Calculated properties

Crystal; Space group; Theory; Remark; Energy of mixing from BaSiSe3 and BaPbSe3 in the C2/m structure [meV/atom]
Ba₂PbSiSe₆; #5; HSE06; doubtful: the cell and its end members may not have kept one structure; 41.70